DFT results

## SiO2 (I41/amd)
BKS (force field) results
energy relative to the P1 structure: -310.7 meV/atom